Calculated properties

Within PBE, trigonal In2AlPSb2 (P3m1) is found to have a density of 4.758 g/cm³, a mean distance to the nearest neighbour of 2.649 Å, a lattice constant a of 4.433 Å, a lattice constant c of 10.89 Å and a mean distance from the Al site to its 4 nearest neighbours of 2.699 Å. Within rVV10, hexagonal CoBN2 (P-6m2) is found to have a density of 3.587 g/cm³, a mean distance to the nearest neighbour of 1.636 Å, a lattice constant a of 2.834 Å and a mean distance from the Co site to its 3 nearest neighbours of 1.636 Å.